Simulation summary

Rb3WF8 [Cmc21]; r2SCAN+U; average Rb Bader charge: 0.92 e; average W Bader charge: 3.18 e; average F Bader charge: -0.74 e
Er2PbS4 [Pnma]; r²SCAN; average Pb Bader charge: 1.16 e; average Er Bader charge: 1.98 e; average S Bader charge: -1.28 e
AuI4Li3 [Pmn21]; r2SCAN+rVV10; average Li Bader charge: 0.89 e; average Au Bader charge: 0.04 e; average I Bader charge: -0.68 e
AgCl6Na3 [P21/c]; r2SCAN+rVV10; average Na Bader charge: 0.89 e; average Ag Bader charge: 0.94 e; average Cl Bader charge: -0.60 e
K4MgO12U3 [Im-3m]; r²SCAN; average K Bader charge: 0.86 e; average Mg Bader charge: 1.78 e; average U Bader charge: 2.98 e; average O Bader charge: -1.18 e
thiophosphoryl fluoride (PSF3) [P21/c]; r2SCAN+rVV10; average P Bader charge: 3.42 e; average S Bader charge: -0.96 e; average F Bader charge: -0.82 e
Eu2Pt3Sn5 [Cmc21]; r²SCAN; average Eu Bader charge: 1.33 e; average Pt Bader charge: -1.41 e; average Sn Bader charge: 0.31 e
Br2H2I2Zr [C2/m]; r2SCAN+rVV10; average Zr Bader charge: 2.12 e; average H Bader charge: -0.01 e; average I Bader charge: -0.49 e; average Br Bader charge: -0.56 e
Ca5Sb3 [P63/mcm]; r2SCAN+rVV10; average Ca Bader charge: 1.33 e; average Sb Bader charge: -2.14 e
LaMg4Al2 [Cmmm]; r²SCAN; average La Bader charge: 1.34 e; average Mg Bader charge: 0.83 e; average Al Bader charge: -2.34 e
Br10RbRe3 [C2/m]; r2SCAN+rVV10; average Rb Bader charge: 0.85 e; average Re Bader charge: 1.06 e; average Br Bader charge: -0.40 e
Rb2BeMnS4 [Fddd]; r2SCAN+rVV10; average Rb Bader charge: 0.84 e; average Be Bader charge: 1.67 e; average Mn Bader charge: 1.22 e; average S Bader charge: -1.14 e